Calculated properties

Formula & Space group & Theory & Calculated G0W0+SOC direct band gap [eV] & Calculated difference between the direct and fundamental band gaps (G0W0+SOC) [eV] \\
\hline
Ca3Al3N5 & P-1 & G0W0@r2SCAN & 4.41 & 0.11 \\
K2PbO2 & P-1 & G0W0@r2SCAN (with r2SCAN's spin-orbit coupling added) & 3.51 & 0.00 \\
rhombohedral Bi$_{6}$WO$_{12}$ & No. 148 & G0W0@r2SCAN (with r2SCAN's spin-orbit coupling added) & 3.49 & 0.41 \\
cubic Na$_{8}$SnSb$_{4}$ & No. 227 & G0W0@r2SCAN (with r2SCAN's spin-orbit coupling added) & 1.00 & 0.00 \\
trigonal GaSiSe$_{3}$ & No. 162 & G0W0@r2SCAN (with r2SCAN's spin-orbit coupling added) & 2.03 & 0.27 \\
monoclinic BiRuTe & No. 14 & G0W0@r2SCAN (with r2SCAN's spin-orbit coupling added) & 0.90 & 0.19 \\
cubic LiSr$_{4}$B$_{3}$N$_{6}$ & No. 229 & G0W0@r2SCAN (with r2SCAN's spin-orbit coupling added) & 4.86 & 0.92 \\
triclinic ordered LaSe$_{1.75}$S$_{0.25}$ & No. 1 & G0W0@r2SCAN (with r2SCAN's spin-orbit coupling added) & 1.54 & 0.78 \\
HfSiO4 & I41/amd & G0W0@r2SCAN (with r2SCAN's spin-orbit coupling added) & 8.64 & 0.39 \\
monoclinic BaAuO$_{2}$ & No. 12 & G0W0@r2SCAN (with r2SCAN's spin-orbit coupling added) & 3.14 & 0.21 \\
orthorhombic CsYZnSe$_{3}$ & No. 63 & G0W0@r2SCAN (with r2SCAN's spin-orbit coupling added) & 3.73 & 0.02 \\
orthorhombic RbSbClF$_{3}$ & No. 61 & G0W0@r2SCAN (with r2SCAN's spin-orbit coupling added) & 7.37 & 0.03 \\